DFT results

Formula  Case  Theory  Remark  Smallest-magnitude principal value of the ⁶⁹Ga hyperfine tensor [MHz]  Middle principal value of A(⁶⁹Ga) by magnitude [MHz]  Largest-magnitude principal value of the ⁶⁹Ga hyperfine tensor [MHz]
α-GaN  (Li_Ga–Mg_Ga) defect complex, charge -1, spin 1, about Cs symmetry, nucleus: Ga with 4 N at 1.95 Å, 5.99 Å from the atom with the most spin  HSE06 hybrid DFT  the isotropic part lacks core polarization  -5.16  -5.83  -6.02
zinc-blende GaP  (Mg_Ga–V_P) defect complex, charge -1, spin 1/2, about Cs symmetry, nucleus: Ga with 4 P at 2.36 to 2.37 Å, 3.98 Å from the atom with the most spin  HSE06 hybrid DFT  the isotropic part lacks core polarization  74.4  75.5  86.3
ZB GaAs  (Si_Ga–V_As) defect complex, charge +1, spin 1/2, about Cs symmetry, nucleus: Ga with 4 As at 2.44 to 2.49 Å, 4.04 Å from the atom with the most spin, mean of 2 alike  HSE06 hybrid DFT  this charge is never the stable one; the isotropic part lacks core polarization  63.9  65.0  89.6
β-gallium oxide  substitutional technetium on the gallium site, charge +2, spin 1, on the Ga site with 6 O at a mean 2.00 Å, about C1 symmetry, nucleus: Ga with 4 O at 1.82 to 1.87 Å, 3.39 Å from the atom with the most spin  HSE06 hybrid DFT  the isotropic part lacks core polarization  18.1  18.4  24.2